{"formula": "rhombohedral Sb2Te3", "sg": "R-3m", "experiment": "a = 4.252 Å (trigonal)", "xc": "r²SCAN+rVV10", "unit-cell parameter a [Å]": 4.290, "lattice constant c [Å]": 30.99}
{"formula": "bcc Fe", "experiment": "a = 2.867 Å (α (bcc), 298 K, ferromagnetic, slight tetragonality neglected)", "xc": "GGA-PBEsol", "unit-cell parameter a [Å]": 2.788}
{"formula": "Pd4Zr2HfAs4", "sg": "P1", "xc": "r²SCAN", "unit-cell parameter a [Å]": 3.914, "cell parameter along the b axis [Å]": 6.629, "lattice constant c [Å]": 7.696}
{"formula": "η-Mn3N2", "sg": "I4/mmm", "experiment": "a = 2.974, c = 12.126 Å (tetragonal)", "xc": "r²SCAN", "remark": "not the ground state", "unit-cell parameter a [Å]": 2.930, "lattice constant c [Å]": 12.06, "ρ [g/cm^3]": 6.184, "mean NN distance [Å]": 1.994, "shortest interatomic distance [Å]": 1.942}
{"formula": "As3SbSe2Te4", "sg": "Cm", "xc": "HSE06+D3", "remark": "doubtful: the cell's symmetry or starting geometry may have kept it from a lower structure", "unit-cell parameter a [Å]": 6.999, "cell parameter along the b axis [Å]": 4.029, "lattice constant c [Å]": 19.27, "mean nearest-neighbour (NN) distance of arsenic for a coordination number of 6 [Å]": 2.860}
{"formula": "RuSe2", "sg": "C2/m", "case": "substitutional Ta impurity at the Ru site, 1 in 12", "xc": "r²SCAN+D3(BJ)", "unit-cell parameter a [Å]": 12.62, "cell parameter along the b axis [Å]": 3.573, "lattice constant c [Å]": 5.796, "average distance from the dopant site to its 8 nearest neighbors [Å]": 2.663, "per-atom volume change ΔV/V_0 [%]": -0.082}
{"formula": "alpha-MoB2", "sg": "P6/mmm", "case": "Sb substituting for Mo, 1 in 18", "xc": "r²SCAN", "unit-cell parameter a [Å]": 3.028, "lattice constant c [Å]": 3.374, "average distance from the dopant site to its 12 nearest neighbors [Å]": 2.471, "per-atom volume change ΔV/V_0 [%]": 2.236}
{"formula": "CuGaO2", "sg": "Pna21", "case": "Al substituting for Ga, 1 in 8", "xc": "r²SCAN", "unit-cell parameter a [Å]": 5.332, "cell parameter along the b axis [Å]": 6.479, "lattice constant c [Å]": 5.406, "average distance from the dopant site to its 4 nearest neighbors [Å]": 1.773, "per-atom volume change ΔV/V_0 [%]": -0.799}
{"formula": "Co3Se4", "sg": "I41/amd", "xc": "r²SCAN", "unit-cell parameter a [Å]": 6.921, "lattice constant c [Å]": 9.794}
{"formula": "Bi2AcLi2K", "sg": "P-3m1", "case": "substitutional Zn impurity at the Li site, 1 in 8", "xc": "r²SCAN", "unit-cell parameter a [Å]": 4.878, "lattice constant c [Å]": 9.317, "average distance from the dopant site to its 3 nearest neighbors [Å]": 2.829, "per-atom volume change ΔV/V_0 [%]": -0.199}
{"formula": "MgBaS2O8", "sg": "R-3", "xc": "r²SCAN", "unit-cell parameter a [Å]": 4.903, "lattice constant c [Å]": 21.96}
{"formula": "Pb6STe5", "sg": "P-3m1", "case": "substitutional Sb impurity at the Pb site (site 2 of 3), 1 in 24", "xc": "r²SCAN", "unit-cell parameter a [Å]": 4.555, "lattice constant c [Å]": 22.24, "average distance from the dopant site to its 6 nearest neighbors [Å]": 3.125, "per-atom volume change ΔV/V_0 [%]": -0.274}
{"formula": "Cu2LuO4", "sg": "I41/a", "xc": "r²SCAN", "unit-cell parameter a [Å]": 5.564, "lattice constant c [Å]": 9.488}
{"formula": "Zr9Mo4O3", "sg": "P63/mmc", "case": "N substituting for O, 1 in 6", "xc": "r²SCAN", "unit-cell parameter a [Å]": 8.658, "lattice constant c [Å]": 8.493, "average distance from the dopant site to its 6 nearest neighbors [Å]": 2.268, "per-atom volume change ΔV/V_0 [%]": 0.091}
{"formula": "kagome-staircase V2Ni3O8", "case": "substitutional Bi impurity at the Ni site (site 1 of 2), 1 in 6", "xc": "r²SCAN", "unit-cell parameter a [Å]": 6.117, "cell parameter along the b axis [Å]": 11.41, "lattice constant c [Å]": 8.411, "average distance from the dopant site to its 6 nearest neighbors [Å]": 2.278, "per-atom volume change ΔV/V_0 [%]": 7.152}
{"formula": "In2ZnS4", "case": "substitutional Cd impurity at the In site (4-fold site) in a sheet, 1 in 8", "xc": "r²SCAN", "unit-cell parameter a [Å]": 3.856, "separation of the outermost nuclei along the surface normal [Å]": 9.506, "average distance from the dopant site to its 4 nearest neighbors [Å]": 2.508, "change in the in-plane area per atom [%]": -1.492}
{"formula": "Ti3Ta5C8", "sg": "R3m", "case": "substitutional Nb impurity at the Ta site (site 3 of 5), 20% Nb", "xc": "r²SCAN", "unit-cell parameter a [Å]": 3.128, "lattice constant c [Å]": 61.12, "average distance from the dopant site to its 6 nearest neighbors [Å]": 2.229, "per-atom volume change ΔV/V_0 [%]": 0.156}
{"formula": "Sn4V6Zr", "sg": "C2/m", "xc": "r²SCAN", "unit-cell parameter a [Å]": 9.501, "cell parameter along the b axis [Å]": 5.486, "lattice constant c [Å]": 7.908}
{"formula": "Pd3Sr2", "sg": "C2/c", "xc": "r²SCAN", "unit-cell parameter a [Å]": 5.592, "cell parameter along the b axis [Å]": 10.09, "lattice constant c [Å]": 8.299}
{"formula": "Sr2PAt", "sg": "R-3m", "case": "substitutional Si impurity at the P site, 1 in 7", "xc": "r²SCAN", "unit-cell parameter a [Å]": 4.602, "lattice constant c [Å]": 23.93, "average distance from the dopant site to its 6 nearest neighbors [Å]": 3.142, "per-atom volume change ΔV/V_0 [%]": 1.329}
{"formula": "Cu2C3S3", "sg": "P-1", "case": "substitutional Ag impurity at the Cu site (site 3 of 3), 1 in 8", "xc": "r²SCAN", "unit-cell parameter a [Å]": 3.979, "cell parameter along the b axis [Å]": 8.192, "lattice constant c [Å]": 8.410, "average distance from the dopant site to its 3 nearest neighbors [Å]": 2.520, "per-atom volume change ΔV/V_0 [%]": 2.675}
{"formula": "SnBe2SiAs4", "sg": "I-4", "case": "substitutional Ga impurity at the Be site (site 2 of 2), 1 in 10", "xc": "r²SCAN", "unit-cell parameter a [Å]": 5.504, "lattice constant c [Å]": 11.00, "average distance from the dopant site to its 4 nearest neighbors [Å]": 2.458, "per-atom volume change ΔV/V_0 [%]": 1.298}
{"formula": "Co3Ir4Fe", "sg": "C2/m", "case": "substitutional Ni impurity at the Ir site, 1 in 16", "xc": "r²SCAN", "remark": "doubtful", "unit-cell parameter a [Å]": 5.349, "cell parameter along the b axis [Å]": 5.351, "average distance from the dopant site to its 12 nearest neighbors [Å]": 2.582}
{"formula": "PdPtMg4Ge2", "sg": "P-6m2", "xc": "r²SCAN", "unit-cell parameter a [Å]": 4.384, "lattice constant c [Å]": 8.511, "ρ [g/cm^3]": 6.377, "mean NN distance [Å]": 2.681, "shortest interatomic distance [Å]": 2.531}